We ran r²SCAN+rVV10 on the band of the Si-O stretch of O bonded to Al and Si (mixed with the Al-O stretch of O bonded to Al and Si; one mode per cell) at the reacting site after the step O-SiMe3* + AlCl3 → O-AlCl2* + SiMe3Cl (earlier: SiMe3(NMe2) binds at O-H and loses NMe2 as HNMe2) on α-cristobalite SiO2(101) with 4.9 single silanols per nm² (1.6 nm² cell) (remark: not checked against measurements; the product may have lower forms) and found that its infrared intensity per cell for polarization perpendicular to the surface is 220 km/mol.